Calculated properties

With HSE06, we obtain for FeF₂ in C2/m, No. 12 (remark: not the ground state; doubtful) a theoretical electronic band gap of 2.72 eV.

With r2SCAN+D3(BJ), we obtain for the (11-20) facet of CaCu₂Al in R-3m, No. 166 (12.6 Å thin film) a surface energy σ of 1.54 J/m².

With OFR2, we obtain for the Hᵢ⁰ defect in YSeF in Pnma, No. 62 (relative to the pure elements, supercell of 24 atoms) (remark: doubtful: it includes the strain energy of another functional's geometry) a defect formation energy of 1.96 eV.

With HISS, we obtain for the (11-20) facet of Cd₂Zn₃STe₄ in R3m, No. 160 (8.6 Å thin film) a theoretical electronic band gap of 2.76 eV.

With PET-MAD-S 1.6 (machine-learned potential), we obtain for Zn5Te2SSe2 in P1 a formation energy per atom of -0.77 eV atom⁻¹.

Calculations on the (100) facet of IrSnSe in P2₁/c, No. 14 (11.8 Å thin film) with mTASK yield an electron affinity of 3.55 eV.

With BEEF-vdW, we obtain for the V_Au⁰ defect (next to 1 Co, 1 Cu and 6 Sn) in CoAu₂Cu₃Sn₆ in P3m1, No. 156 (cell size N_atoms = 36) a near-Fermi-level density of states (DOS, window half-width ≈ 0.4 eV) of 0.467 states/eV per atom.

Calculations on the (001) facet of Ca₃InN₃ in Cmcm, No. 63 (5.0 Å thin film) with r2SCAN+rVV10 yield an electron affinity of 2.91 eV.

With HSE06, we obtain for the Arᵢ⁰ defect in GdMnGe₂O₇ in Cmme, No. 67 (relative to the pure elements, supercell of 44 atoms) (remark: doubtful: it includes the strain energy of another functional's geometry) a defect formation energy of 5.93 eV.

Calculations on a neutral Cs vacancy in Cs2AuBi in Cmcm (32-atom cell) with r2SCAN yield a net spin magnetization integrated over the cell of 1 μB and a maximum site-projected spin moment of 0.075 μB.

With LDA, we obtain for the (100) surface of Ti2VSi2 in P4/mbm (6.4 Å film) (remark: doubtful: it includes the strain energy of another functional's geometry) a surface energy σ of 3.03 J/m².

With HSE06, we obtain for the Fe_Mn defect in MnSe in I-4m2, No. 119 (substituted fraction x = 1/16) (remark: doubtful) a theoretical widest gap in the density of states around E_F of 3.160 eV. In the lab, undoped MnSe (NaCl type, Fm-3m) shows a band gap of 2.5 eV.

With BEEF-vdW, we obtain for μ-Ta₇Ni₆ a near-Fermi-level density of states (DOS, window half-width ≈ 0.4 eV) of 0.958 states/eV per atom.

With TM, we obtain for MgSc₂B₆ in P6/mmm, No. 191 a near-Fermi-level density of states (DOS, window half-width ≈ 0.4 eV) of 0.234 states/eV per atom.

Calculations on the (100) facet of Ti₂Ni₂CuAl₅ in P4/mbm, No. 127 (8.7 Å thin film) with HSE12 (remark: doubtful: it includes the strain energy of another functional's geometry) yield a surface energy σ of 2.08 J/m².

Calculations on the Br_S defect in GeS₂ in P4₂/nmc, No. 137 (substituted fraction x = 1/16) with optPBE-vdW yield a ΔE_sub of 0.68 eV.

With HSE06, we obtain for the (100) facet of HgS in Pmmn, No. 59 (4.2 Å thin film) a surface energy σ of 0.13 J/m².

Calculations on the V_Cu⁰ defect (site 5 of 5) in Pt₂NiAgCu₈ in P2/m, No. 10 (relative to the pure elements, supercell of 24 atoms) with PET-OMat-S (machine-learned potential) yield a defect formation energy of 1.35 eV.

Calculations on Fe substituting for Ru in RuIr2Cu2Al4 in C2 (1 in 4) with r2SCAN yield a near-Fermi-level density of states (DOS, window half-width ≈ 0.4 eV) of 0.543 states/eV per atom, a spin polarization around the Fermi energy of -2.23 %, a net spin magnetization integrated over the cell of 4.474 μB and a maximum site-projected spin moment of 2.650 μB.

With PBEsol, we obtain for MnFe₅Ni₄ in Pmmm, No. 47 (remark: doubtful) a K_0 of 206 GPa.

Calculations on ScHf2B6 in P-31m with PBEsol yield a near-Fermi-level density of states (DOS, window half-width ≈ 0.4 eV) of 0.167 states/eV per atom.

With r2SCAN+D3(BJ), we obtain for Ga₂Al in P4/mmm, No. 123 a near-Fermi-level density of states (DOS, window half-width ≈ 0.2 eV) of 0.376 states/eV per atom and an average Fermi velocity of 11.90 10⁵ m/s.

With MS-PBEl, we obtain for Mg₂Pd₅Ag₂Au₃ in C2/m, No. 12 a near-Fermi-level density of states (DOS, window half-width ≈ 0.4 eV) of 0.395 states/eV per atom.

Calculations on Ba₃SrPt₄In₈ in Cm, No. 8 with SevenNet-l3i5 (machine-learned potential) yield an average volume per atom of 27.4 A^3/atom.

With LDA, we obtain for Sc3PdGa5 in P-62m (remark: doubtful: it includes the strain energy of another functional's geometry) a formation energy per atom of -0.79 eV atom⁻¹.

With r2SCAN, we obtain for P substituting for Si (site 2 of 5) in Sn2Si5 in C2/m (1 in 30) a unit-cell edge length a of 7.071 Å, a cell length b of 4.081 Å, a c lattice constant of 23.40 Å, an average distance from the impurity site to the 4 nearest atoms of 2.510 Å and a per-atom volume change ΔV/V_0 of -0.124 %.

With r2SCAN, we obtain for SrMg₅Pd₂ in Immm, No. 71 a near-Fermi-level density of states (DOS, window half-width ≈ 0.2 eV) of 0.491 states/eV per atom.

With r2SCAN, we obtain for the (11-20) facet of Ti₂In₂N in R-3m, No. 166 (6.2 Å thin film) a vacuum work function of 3.67 eV.

Calculations on the B_C defect (next to 3 Ta and 3 Zr) in Zr₂TaC₂N in P3m1, No. 156 (substituted fraction x = 1/8) with SCAN yield a near-Fermi-level density of states (DOS, window half-width ≈ 0.4 eV) of 0.246 states/eV per atom.

With LDA, we obtain for the (110) facet of HfZrAg in P4/mmm, No. 123 (6.8 Å thin film) a vacuum work function of 3.45 eV.

With SG4, we obtain for HfNbCSn in P-3m1, No. 164 (remark: doubtful: it includes the strain energy of another functional's geometry) a formation energy per atom of -0.73 eV atom⁻¹.

With PBEsol, we obtain for the (100) facet of Zr₂N₂O in I4/mmm, No. 139 (6.0 Å thin film) an electron affinity of 2.40 eV.